amorphous SiO2 surface with 4.1 OH groups per nm², band of the O-H stretch of hydrogen-bonded OH bonded to Si (the 3rd highest in wavenumber of 3 such; one mode per cell) at the reacting site before the step O-H* + O-Hf(C5H5)(NMe2)2* → (O)2Hf(C5H5)(NMe2)* + HNMe2 (earlier: HfCp(NMe2)3 binds at O-H and loses NMe2 as HNMe2), supercell cross-section 1.5 nm²
functional: rev-vdW-DF2
remark: one small patch, and a learned potential made the glass
mean length of the bonds involved in the stretch: 1.011 Å

otherwise H-terminated Si(110), band of the Si-H stretch of SiH bonded to Ge and two Si (one mode per cell) at the reacting site before the step SiH4(g) → SiH3* + H* (at two bonded surface atoms (bare Ge and bare Ge)), supercell cross-section 1.3 nm²
functional: r2SCAN+rVV10
mean length of the bonds involved in the stretch: 1.497 Å
Cartesian force constant of the bonded pair projected onto the bond axis: 15.6 eV/Å²